Q: What does PBEsol give for the band of the O-H stretch of OH bonded to Si (the lower in wavenumber of 2 such; one mode per cell) at the reacting site after the step Y-O-H* + HfCl4 → Y-O-HfCl3* + HCl (earlier: YCp3 binds at O-H and loses Cp as CpH, then H2O replaces the grafted group's Cp with OH, releasing CpH (twice)) on OH-terminated α-cristobalite SiO2(101) with 4.9 single Si-OH groups per nm² (cell covering 1.6 square nanometres) (remark: such values missed their lab check in r2SCAN+rVV10; another conformer than in r2SCAN+rVV10; one OH had gained or lost an atom beforehand, which the equation doesn't show; the product may have lower forms)?
A: The harmonic wavenumber is 3631 cm-1.